DFT results

DFT-PBEsol gives GaSb a Vickers hardness (empirical estimate) of 4.649 GPa, a longitudinal speed of sound in a polycrystal of 4.084 km/s, a transverse speed of sound in a polycrystal of 2.351 km/s and an elastic Debye temperature of 254.3 K. In the lab, it shows a Knoop hardness of 4.48 GPa (sphalerite, varies by 0.27 GPa with indenter orientation), a longitudinal speed of sound of 4.26 km/s (298 K), a transverse speed of sound of 2.52 km/s and a Debye temperature of 265 K.

PET-OMat-S (machine-learned potential) predicts that AlSb has a Vickers hardness (empirical estimate) of 4.263 GPa, a longitudinal speed of sound in a polycrystal of 4.612 km/s, a transverse speed of sound in a polycrystal of 2.629 km/s and an elastic Debye temperature of 279.2 K. Experimentally, it has a microindentation hardness of 400 kgf/mm², or 3.92 GPa (zinc blende, 20 g load, PMT-3 microhardness tester), a longitudinal speed of sound of 4.91 km/s, a transverse speed of sound of 2.84 km/s and a Debye temperature of 292 K (referred to 0 K).